DFT results

crystal	system	theory	length of the H–H bond in the adsorbed state [Å]
H2 adsorbed on Si-terminated IrSi(011) (b < a < c) precovered with 12.7 H nm⁻²	supercell area of 1.57 nm²	rev-vdW-DF2	0.75